Calculated properties

[PET-OMat-S (machine-learned potential)] Hf5InN4 (Pm) (remark: doubtful: it includes the strain energy of another functional's geometry): mixing energy relative to In3N2 and Hf3N2 in the R-3m structure = -84.59 meV per atom
[r²SCAN+D3(BJ)] Hf2InN2 (P2/m) (remark: doubtful: the cell and its end members may not have kept one structure): mixing energy relative to In3N2 and Hf3N2 in the R-3m structure = -153.3 meV per atom